The reaction Ge-O + H2O → Ge-OH + H-O of one molecule with one Ge-O bond in amorphous GeO2 (at one 1.75 Å bond picked for a low transition state, with the attacked Ge bonded to 4 O, and the leaving O to 2 Ge at an angle of 126° to the bond, with the molecule beside it, before it reacts) was studied in r2SCAN+rVV10 (remark: a learned potential made the glass), where its Ge–O distance (attacked atom to leaving atom) equals 1.83 Å, its d(Ge–O) between the attacked atom and the O from the molecule equals 1.99 Å, its distance of the transferred hydrogen atom from the molecule's oxygen atom equals 0.97 Å and its distance of the transferred hydrogen atom from the leaving oxygen atom equals 2.38 Å.